HISS predicts that phosphorus replacing oxygen in monoclinic hafnium dioxide [P21/c, No. 14] (O sublattice position coordinated by 3 Hf atoms, mean separation 2.08 Å, total spin magnetization 1 μB (charge state 0), 0 μB (charge state -1)) (remark: one charge is never the lowest (negative U); the host also self-traps holes; such values missed their lab check) has a photon energy of vertical emission on hole capture at charge -1, if radiative of 2.90 eV and an E_opt (vertical), hole photoionization to the valence band from charge 0 of 4.91 eV.